formula & space group & system & functional & remark & result \\
\hline
amorphous SiO2 with 4.1 OH per 100 Å² of surface & - & MoCl5 adsorbed on a full inhibitor layer of CF3COOH (bound by CF3COOH + OH* → C2O2F3* + H2O; 3.4 per nm²), supercell area of 1.45 nm² & transition-state theory on r2SCAN+rVV10 & not checked against measurements; one patch of a glass that a learned potential made; the slab has a lower form; with estimated vibrations & Arrhenius activation energy of molecular desorption (400 °C) 0.62 eV; log10 of the prefactor of molecular desorption in s⁻¹ (400 °C) 17.6; log10 of the rate constant of molecular desorption in s⁻¹ (250 °C) 11.5; log10 of the rate constant of molecular desorption in s⁻¹ (400 °C) 12.9 \\
native copper oxide modeled as Cu2O(100) with 5.6 bridging OH nm⁻² & - & reaction O-H* + Ru(tmm)(CO)3 → O-Ru(CO)3(tmm·H)* (Ru(tmm)(CO)3 = tricarbonyl(trimethylenemethane)ruthenium) at a full inhibitor layer of (dimethylamino)trimethylsilane (bound by SiMe3(NMe2) + H* → SiC3H9* + C2H7N; 2.8 per nm²), less one molecule per cell,, supercell area of 1.43 nm² & rev-vdW-DF2//r2SCAN+rVV10 & not checked against measurements & transition-state energy (relative to the separated reactants) 0.79 eV; activation barrier (from the adsorbed state) 1.37 eV; shift of the transition-state energy by the inhibitor (inhibited less uninhibited surface, each at its best site) 0.39 eV; reaction energy (from the separated reactants to the adsorbed products) 0.35 eV \\
gas-phase ligand exchange Cu(Me-amd) + AlCl3 → CuCl + Al(Me-amd)Cl2 & - & Me-amd: N,N'-dimethylacetamidinate & ωB97X-D3(BJ) & - & transition-state entropy at 298 K and 1 bar (relative to the separated reactants, singlet path, step 2 of 2) -188.8 J/(mol K); zero-point contribution to the transition-state enthalpy (relative to the separated reactants, singlet path, step 2 of 2) 5.9 kJ/mol \\
YZn3 & Pnma & r2SCAN structure, axes b < a < c & HSE06 + Boltzmann transport with a constant mean free path & the same calculation in r2SCAN missed its lab check & ordinary weak-field Hall coefficient at 295 K (negative if electron-like) (field along a) 2.21 ×10⁻¹⁰ m³/C; ordinary weak-field Hall coefficient at 295 K (negative if electron-like) (field along b) 0.743 ×10⁻¹⁰ m³/C; ordinary weak-field Hall coefficient at 295 K (negative if electron-like) (field along c) 5.70 ×10⁻¹⁰ m³/C; ordinary weak-field Hall coefficient at 295 K (negative if electron-like) (averaged over directions) 2.88 ×10⁻¹⁰ m³/C \\